Simulation summary

AM05 predicts that Ba₃TiSn₂O₉ [P3̄m1, No. 164] (remark: doubtful) has a direction-averaged hole mass mh (harmonic mean) of 1.062 mₑ.